r2SCAN predicts that Ta2Se5 (C2/m) has an average of the 2 shortest interatomic distances from the Se site of 2.481 angstrom.